Calculations on a Zn atom (bonded to 4 O; 2.74 Å from the defect) at interstitial H (charge -1; as a hydroxyl; nearest metals Ga at 2.3 Å, Zn at 2.4 Å, Zn at 2.7 Å, Ga at 2.8 Å and In at 2.9 Å) in amorphous InGaZnO4 of low density (5.53 g/cm³) with HSE06 on r²SCAN geometries (remark: such values missed their lab check; a learned potential made the glass; metals trap two of the electrons, and in HSE06 such forms are almost never as stable as charge +1; the sign means little, as η is near 1) yield a zinc-67 quadrupolar coupling C_Q of -14.4 MHz.
Calculations on a Zn atom (bonded to 4 O at 1.95 to 2.06 Å) (the higher in coupling of 2 such) in a-GaZnO (Ga:Zn = 1:5) (defect-free, quenched sample 2) with r²SCAN with semicore states (remark: such values missed their lab check; a learned potential made the glass) yield a zinc-67 quadrupolar coupling C_Q of 22.9 MHz.
With r²SCAN, we obtain for a Zn atom (bonded to 4 O at 1.95 to 2.07 Å) in a-In–Ga–Zn–O with cation ratio In:Ga:Zn = 2:1:2 (defect-free, quenched sample 3) (remark: such values missed their lab check; a learned potential made the glass) a zinc-67 quadrupolar coupling C_Q of 26.4 MHz and a η_Q of 0.34.
With HSE06 on r²SCAN geometries, we obtain for a Zn atom (with a share of the trapped electrons; neighbours O at 1.98, 2.01 and 2.09 Å; nearest metal Zn at 2.57 Å; 4.43 Å from the defect) at interstitial H (charge -1; as a hydroxyl; nearest metals Zn at 2.5 Å, Zn at 2.5 Å, Zn at 2.5 Å, Zn at 2.6 Å and Zn at 3.1 Å) in amorphous In-Ga-Zn oxide (In:Ga:Zn = 1:1:4) (remark: such values missed their lab check; a learned potential made the glass; metals trap two of the electrons, and in HSE06 such forms are almost never as stable as charge +1) a zinc-67 quadrupolar coupling C_Q of 17.5 MHz and a η_Q of 0.61.